Computed values

At the PBE level, LuSBr (space group Pmmn) shows a net magnetic moment μ of 0.00 μB/atom.
According to r2SCAN+D4, LaNb3O6 (space group Immm) has a net magnetic moment μ of 0.10 μB/atom.
At the HSE06+D3 level, monoclinic Pd3KO5 (space group Cm, No. 8) shows a net magnetic moment μ of 0.00 μB/atom.
At the r2SCAN+U level, triclinic Fe7Na2F18 (space group P1, No. 1) shows a net magnetic moment μ of 0.22 μB/atom.
At the r2SCAN level, orthorhombic NiY2Si2 (space group Amm2, No. 38) shows a net magnetic moment μ of 0.10 μB/atom.
According to r2SCAN, tetragonal Sn2SrBaN4 (space group I-4, No. 82) has a net magnetic moment μ of 0.00 μB/atom.
At the r2SCAN level, Lu2Y2AgAu3 (space group P-4m2) shows a net magnetic moment μ of 0.00 μB/atom.
At the r2SCAN level, trigonal Pb2CdSr3 (space group P-3m1, No. 164) shows a net magnetic moment μ of 0.00 μB/atom.
According to r2SCAN, orthorhombic VCsTeO6 (space group Imma, No. 74) has a net magnetic moment μ of 0.00 μB/atom.
At the r2SCAN level, cubic Pt16Zr6Si7 (space group Fm-3m, No. 225) shows a net magnetic moment μ of 0.00 μB/atom.
According to r2SCAN+rVV10, Mg3Mn4O8 (space group R-3m) has a net magnetic moment μ of 0.00 μB/atom.
According to r2SCAN, hexagonal Rh3Pa3Th4 (space group P63mc, No. 186) (remark: the magnetic order is undecided) has a net magnetic moment μ of 0.08 μB/atom.